Computed values

Compound	Case	Method	Remark	Vacuum work function [eV]
SnAsTe3	P-for-As substitution in a sheet, 1 in 7	LDA	doubtful: the cells may differ in a second way, such as a distortion that only some of them made, so their differences needn't come from the stated change	5.18